First-principles data

At the r2SCAN level, the (211) surface of CaRh (space group Pm-3m) (remark: perhaps lowered by a distortion) shows a surface energy of 1.02 J/m2.

At the r2SCAN level, a (11-26)-oriented surface of ordered Zr0.75Ti0.25Fe2 (space group R3m) shows a surface energy of 2.43 J/m2.

According to r2SCAN, a (101)-oriented surface of nickelphosphide (Ni3P) (non-spin-polarized) has a surface energy of 1.89 J/m2.

According to r2SCAN, the (001) surface of Cu2HgSiTeS3 (space group Cm) has a surface energy of 0.30 J/m2.

According to r2SCAN, a (11-20)-oriented surface of Zr5CuBi3 (space group P63/mcm) has a surface energy of 1.23 J/m2.

At the r2SCAN level, a (100)-oriented surface of Hf3Ni7 (space group P-1) (non-spin-polarized) shows a surface energy of 2.32 J/m2.

According to r2SCAN+rVV10, the (010) surface of Hg2CdS3 (space group Cmc21) (remark: perhaps lowered by a distortion) has a surface energy of 0.38 J/m2.

At the r2SCAN level, the (105) surface of Hf3GeO8 (space group I-42m) shows a surface energy of 1.66 J/m2.

According to r2SCAN, a (10-11)-oriented surface of NaSrP (space group P-62m) has a surface energy of 0.70 J/m2.

At the r2SCAN level, a (110)-oriented surface of Co2C (space group Pnnm) shows a surface energy of 2.06 J/m2.

At the r2SCAN level, a (210)-oriented surface of BaPtGe (space group P213) shows a surface energy of 0.94 J/m2.

At the r2SCAN level, the (010) surface of orthorhombic SiS2 (space group Ibam) shows a surface energy of 0.03 J/m2.

At the r2SCAN level, a (112)-oriented surface of Ta4NbRe3 (space group Pmmm) shows a surface energy of 3.16 J/m2.

According to r2SCAN+rVV10, a (10-12)-oriented surface of TiP-type HfAs has a surface energy of 1.65 J/m2.

According to r2SCAN+rVV10, a (114)-oriented surface of Si2BP (space group I-42d) (remark: may be polar) has a surface energy of 1.94 J/m2.

At the r2SCAN+rVV10 level, a (100)-oriented surface of Rb2InGe4As7 (space group Cm) shows a surface energy of 0.33 J/m2.